At the PBEsol on rescaled r2SCAN geometries level, the C-Cl pair (interstitial C and Cl on Cu's site) in Cu (Fm-3m) (108-site supercell, 3.38 Å apart, sharing no host neighbours, C beside 6 Cu) (remark: not checked against measurements) shows a pair binding energy (positive when binding is favorable) of 0.184 eV. According to r2SCAN+rVV10, one Fe atom on free-standing graphene with a divacancy whose 4 rim atoms are replaced by N (remark: this method missed its lab check) has a binding energy at the most stable site, relative to the free atom (positive = bound) of 7.45 eV, a most favourable site energy per Fe atom relative to bulk Fe of -2.56 eV and a relative energy of the deepest site (zero: adatom on pristine sheet) of -6.79 eV. According to RPBE on r2SCAN+rVV10 geometries, one Mn adatom on unsupported graphene with a divacancy whose 4 edge carbons are replaced in alternation by N and O (remark: the same calculation in r2SCAN+rVV10 missed its lab check) has a binding energy at the most stable site, relative to the free atom (positive = bound) of 1.95 eV, a saddle-point energy for passing through, measured from the free-atom limit of -1.64 eV, a relative energy of the deepest site (zero: adatom on pristine sheet) of -2.18 eV and an energy difference between the penetration transition state and an adatom on the pristine sheet, positive if the transition state is higher of -1.88 eV. At the r2SCAN+rVV10 level, one Ir atom on free-standing monolayer h-BN with a single B vacancy, at 2% biaxial tension (remark: this method missed its lab check) shows a binding energy at the most stable site, relative to the free atom (positive = bound) of 9.25 eV, a saddle-point energy for passing through, measured from the free-atom limit of -7.56 eV, a most favourable site energy per Ir atom relative to bulk Ir of -1.67 eV, an E_f of the penetration transition state (μ_Ir = bulk Ir) of 0.02 eV, a relative energy of the deepest site (zero: adatom on pristine sheet) of -8.07 eV and an energy difference between the penetration transition state and an adatom on the pristine sheet, positive if the transition state is higher of -6.37 eV. According to r2SCAN+rVV10 on rev-vdW-DF2 geometries, individual Cs atom on a free-standing 1H-TaS2 membrane with a single-atom Ta vacancy (remark: this method missed its lab check; noisy, as this method makes the sheet falsely magnetic) has a binding energy at the most stable site, relative to the free atom (positive = bound) of 3.97 eV, a saddle-point energy for passing through, measured from the free-atom limit of 1.16 eV, a relative energy of the deepest site (zero: adatom on pristine sheet) of -0.26 eV and an energy difference between the penetration transition state and an adatom on the pristine sheet, positive if the transition state is higher of 4.88 eV. At the r2SCAN+rVV10 level, Sb adatom on freestanding h-BN monolayer with a one-ring, six-atom pore, 6 rim atoms each bonded to one H (remark: this method missed its lab check; a lower state that displaces an atom of the sheet isn't counted) shows a binding energy at the most stable site, relative to the free atom (positive = bound) of 0.20 eV, a most favourable site energy per Sb atom relative to bulk Sb of 2.59 eV and a relative energy of the deepest site (zero: adatom on pristine sheet) of -0.04 eV. According to RPBE on r2SCAN+rVV10 geometries, one Al atom on free-standing monolayer h-BN with a four-atom hole (one N and its three neighbours) (remark: the same calculation in r2SCAN+rVV10 missed its lab check) has a binding energy at the most stable site, relative to the free atom (positive = bound) of 6.81 eV and a relative energy of the deepest site (zero: adatom on pristine sheet) of -6.85 eV. According to RPBE on r2SCAN+rVV10 geometries, one W atom on free-standing graphene with a six-atom hole (one ring) whose 6 rim atoms are replaced by N (remark: the same calculation in r2SCAN+rVV10 missed its lab check) has a binding energy at the most stable site, relative to the free atom (positive = bound) of 5.09 eV and a relative energy of the deepest site (zero: adatom on pristine sheet) of -5.04 eV. At the r2SCAN level, the complex formed by two interstitial hydrogen atoms in ruthenium metal (Ru) (P63/mmc, #194) (96-site cell, pair separation 2.71 Å, 2 common host neighbours, 6 Ru neighbours for each H) (remark: not checked against measurements) shows a pair binding energy (positive when binding is favorable) of -0.002 eV. According to r2SCAN+rVV10, Zn on free-standing graphene with an O_4 divacancy (O substituting rim carbons) (remark: this method missed its lab check) has a binding energy at the most stable site, relative to the free atom (positive = bound) of 0.15 eV, a saddle-point energy for passing through, measured from the free-atom limit of 2.38 eV, a most favourable site energy per Zn atom relative to bulk Zn of 1.53 eV, an E_f of the penetration transition state (μ_Zn = bulk Zn) of 4.06 eV, a relative energy of the deepest site (zero: adatom on pristine sheet) of -0.01 eV and an energy difference between the penetration transition state and an adatom on the pristine sheet, positive if the transition state is higher of 2.52 eV. At the HSE06-D3(BJ) on r2SCAN+rVV10 geometries level, one Si atom on free-standing graphene with a divacancy (remark: barely checked against measurements) shows a binding energy at the most stable site (relative to the free atom, positive if bound) of 8.46 eV. According to r2SCAN, the substitutional-interstitial Cu-N pair (Cu on the Al site) in aluminum (Al) (Fm-3m, #225) (108-site supercell, pair distance 2.00 Å, no shared host neighbors, N coordinated to 3 Al) (remark: not checked against measurements) has a pair binding energy (positive when binding is favorable) of -0.576 eV. According to RPBE on r2SCAN+rVV10 geometries, Co adatom on free-standing 1L 1H-MoTe2 with one top-face Te atom exchanged for O (remark: the same calculation in r2SCAN+rVV10 missed its lab check) has a binding energy at the most stable site, relative to the free atom (positive = bound) of 2.32 eV, a saddle-point energy for passing through, measured from the free-atom limit of -1.36 eV, a relative energy of the deepest site (zero: adatom on pristine sheet) of -0.69 eV and an energy difference between the penetration transition state and an adatom on the pristine sheet, positive if the transition state is higher of 0.27 eV. At the RPBE on r2SCAN+rVV10 geometries level, single Y atom on free-standing ML 1H-MoS2 with a pair of nearest-neighbour vacant S columns (remark: the same calculation in r2SCAN+rVV10 missed its lab check; a lower state that displaces an atom of the sheet isn't counted) shows a binding energy at the most stable site, relative to the free atom (positive = bound) of 5.15 eV and a relative energy of the deepest site (zero: adatom on pristine sheet) of -3.36 eV. At the r2SCAN+rVV10 level, single In atom on free-standing graphene with a six-atom vacancy (one ring removed) whose 6 edge atoms are each terminated by one F (remark: this method missed its lab check; a lower state that displaces an atom of the sheet isn't counted) shows a binding energy at the most stable site, relative to the free atom (positive = bound) of 1.03 eV, a most favourable site energy per In atom relative to bulk In of 1.62 eV and a relative energy of the deepest site (zero: adatom on pristine sheet) of -0.09 eV. At the RPBE on r2SCAN+rVV10 geometries level, Au on free-standing graphene with a quadruple vacancy formed by removing one C and its three nearest neighbours (remark: the same calculation in r2SCAN+rVV10 missed its lab check) shows a binding energy at the most stable site, relative to the free atom (positive = bound) of 0.01 eV and a relative energy of the deepest site (zero: adatom on pristine sheet) of -0.22 eV. At the PBEsol on rescaled r2SCAN geometries level, the Ti-Ti pair (Ti on Al's site) in CuAl2 (I4/mcm) (θ phase structure, 96-site supercell) (remark: not checked against measurements) shows a binding energy of the lowest-energy configuration found (positive = attractive) of 0.146 eV. According to RPBE on rescaled r2SCAN geometries, the N-O pair (interstitial N and interstitial O) in Mo (Im-3m) (108-site supercell) (remark: not checked against measurements; the interaction reaches far, so further shells and periodic images may matter) has a binding energy of the lowest-energy configuration found (positive = attractive) of 0.558 eV. At the rev-vdW-DF2 on r2SCAN+rVV10 geometries level, single Ti atom on freestanding pristine monolayer 1T-TiS2 (remark: the same calculation in r2SCAN+rVV10 missed its lab check) shows a binding energy at the most stable site, relative to the free atom (positive = bound) of 5.93 eV and a saddle-point energy for passing through, measured from the free-atom limit of -4.24 eV. At the HSE06+rVV10 on r2SCAN+rVV10 geometries level, one Mn atom on free-standing monolayer 1H-WS2 with one S vacancy in the upper face (remark: the same calculation in r2SCAN+rVV10 missed its lab check) shows a binding energy at the most stable site, relative to the free atom (positive = bound) of 2.91 eV, a saddle-point energy for passing through, measured from the free-atom limit of 3.42 eV, a relative energy of the deepest site (zero: adatom on pristine sheet) of -2.58 eV and an energy difference between the penetration transition state and an adatom on the pristine sheet, positive if the transition state is higher of 3.75 eV. According to RPBE on r2SCAN+rVV10 geometries, single Ta atom on a freestanding h-BN sheet, one layer thick, with one N atom removed (remark: the same calculation in r2SCAN+rVV10 missed its lab check; a lower state that displaces an atom of the sheet isn't counted) has a binding energy at the most stable site, relative to the free atom (positive = bound) of 4.28 eV and a relative energy of the deepest site (zero: adatom on pristine sheet) of -4.18 eV. According to HSE06+rVV10 on r2SCAN+rVV10 geometries, one Al atom on free-standing pristine monolayer 1H-WSe2 (remark: the same calculation in r2SCAN+rVV10 missed its lab check) has a binding energy at the most stable site, relative to the free atom (positive = bound) of 1.04 eV and a saddle-point energy for passing through, measured from the free-atom limit of 1.24 eV. According to r2SCAN+rVV10, one Cs atom on free-standing pristine monolayer h-BN (remark: this method missed its lab check) has a binding energy at the most stable site, relative to the free atom (positive = bound) of 0.28 eV, a saddle-point energy for passing through, measured from the free-atom limit of 13.33 eV, a most favourable site energy per Cs atom relative to bulk Cs of 0.50 eV and an E_f of the penetration transition state (μ_Cs = bulk Cs) of 14.11 eV. According to r2SCAN+rVV10, one Cs atom on a substrate-free 1H-WS2 single layer with an isolated S vacancy in the upper atomic plane of S (remark: this method missed its lab check) has a binding energy at the most stable site, relative to the free atom (positive = bound) of 2.92 eV, a saddle-point energy for passing through, measured from the free-atom limit of 10.55 eV, a most favourable site energy per Cs atom relative to bulk Cs of -2.14 eV, an E_f of the penetration transition state (μ_Cs = bulk Cs) of 11.33 eV, a relative energy of the deepest site (zero: adatom on pristine sheet) of -1.23 eV and an energy difference between the penetration transition state and an adatom on the pristine sheet, positive if the transition state is higher of 12.25 eV. At the HSE06+rVV10 on r2SCAN+rVV10 geometries level, individual Ga atom on a free-standing 1H-MoS2 membrane with a single-atom Mo vacancy (remark: the same calculation in r2SCAN+rVV10 missed its lab check) shows a binding energy at the most stable site, relative to the free atom (positive = bound) of 6.50 eV and a relative energy of the deepest site (zero: adatom on pristine sheet) of -4.99 eV. According to rev-vdW-DF2 on r2SCAN+rVV10 geometries, one Mo adatom on unsupported graphene with a divacancy whose 4 edge carbons are replaced in alternation by N and O (remark: the same calculation in r2SCAN+rVV10 missed its lab check; a lower state that displaces an atom of the sheet isn't counted) has a binding energy at the most stable site, relative to the free atom (positive = bound) of 4.60 eV and a relative energy of the deepest site (zero: adatom on pristine sheet) of -4.24 eV. At the rev-vdW-DF2 on r2SCAN+rVV10 geometries level, single Ir atom on free-standing monolayer 1H-MoSe2 with a V_MoSe6 vacancy complex (one Mo and its six Se neighbours missing) (remark: the same calculation in r2SCAN+rVV10 missed its lab check; includes a lasting relaxation of the sheet; the empty opening is metastable) shows a binding energy at the most stable site, relative to the free atom (positive = bound) of 8.76 eV and a relative energy of the deepest site (zero: adatom on pristine sheet) of -5.60 eV. At the HSE06+rVV10 on r2SCAN+rVV10 geometries level, one Ru atom on free-standing pristine monolayer h-BN, at 6% biaxial tension (remark: the same calculation in r2SCAN+rVV10 missed its lab check) shows a binding energy at the most stable site, relative to the free atom (positive = bound) of 1.36 eV and a saddle-point energy for passing through, measured from the free-atom limit of 1.95 eV. According to rev-vdW-DF2 on r2SCAN+rVV10 geometries, one P atom on free-standing monolayer h-BN with a divacancy (remark: barely checked against measurements) has a binding energy at the most stable site (relative to the free atom, positive if bound) of 6.99 eV and an energy relative to an adatom on the pristine sheet (at its deepest site) of -6.82 eV. At the rev-vdW-DF2 on r2SCAN+rVV10 geometries level, Li on free-standing graphene with an N_4 divacancy (N substituting rim carbons) (remark: the same calculation in r2SCAN+rVV10 missed its lab check) shows a binding energy at the most stable site, relative to the free atom (positive = bound) of 5.11 eV and a relative energy of the deepest site (zero: adatom on pristine sheet) of -3.80 eV. At the RPBE on r2SCAN+rVV10 geometries level, one Ti adatom on free-standing monolayer 1H-MoS2 with two S vacancies, one per face at the closest possible separation, under 6% biaxial tensile strain (remark: the same calculation in r2SCAN+rVV10 missed its lab check) shows a binding energy at the most stable site, relative to the free atom (positive = bound) of 5.01 eV and a relative energy of the deepest site (zero: adatom on pristine sheet) of -2.33 eV. According to r2SCAN+rVV10, single W atom on freestanding pristine monolayer 1T-PtS2 (remark: this method missed its lab check; may not be converged) has a binding energy at the most stable site, relative to the free atom (positive = bound) of 5.96 eV, a saddle-point energy for passing through, measured from the free-atom limit of -4.01 eV, a most favourable site energy per W atom relative to bulk W of 2.40 eV and an E_f of the penetration transition state (μ_W = bulk W) of 4.35 eV.